DFT results

Calculations on ordered Si₂.₅Ge₀.₅N₄ [#82] with MACE-MPA-0 (machine-learned potential) yield a ΔH_mix relative to Si₃N₄ (I4̄3d) and Ge₃N₄ (I4̄3d) of 11.39 meV atom⁻¹.